Simulation summary

Calculations on a (010) film of Y2Ni2Sn (about 11 Å thick, with Pd for the outermost Ni) with HISS yield a WF of 3.76 eV.
Calculations on RhAsS in Pmn2_1 with HSE06 (remark: doubtful: it includes the strain energy of another functional's geometry) yield an E_f of -0.83 eV/atom.
Calculations on the (110) Zr2ScMg surface in P4mm (8.9 Å thin film) with HSE06 yield a mean density of states in a window of roughly ±0.2 eV centred on EF of 1.106 states/eV per atom.
With r²SCAN, we obtain for neutral Va_N (site 3 of 7) in Al2InSc4N7 in Cm (42 atoms/cell) an average outward displacement of the defect's nearest neighbors of 0.074 Å and a displacement d_max of the most displaced host atom of 0.123 Å.
Calculations on Ge_Si in Ni2LiSi in Fm-3m (on 1 of 8 sublattice sites) with PBEsol yield a mean density of states in a window of roughly ±0.4 eV centred on EF of 0.550 states/eV per atom.
Calculations on YLuNi2In4 in Amm2 with MACE-MPA-0 (machine-learned potential) yield an atomic volume of 20.5 Å^3/atom.
Calculations on neutral Va_I (next to 2 Zn) in ordered Cd0.5Zn0.5I2 in P-4m2 (24-atom supercell, referenced to the pure elements) with r2SCAN+D3(BJ) yield a formation energy of 3.37 eV.
Calculations on Mg_Si in SiO2 in P6_322 (Mg doping level: 25%) with LDA yield a net μ_spin per cell of 2 μB and a largest on-site spin moment of 0.441 μB.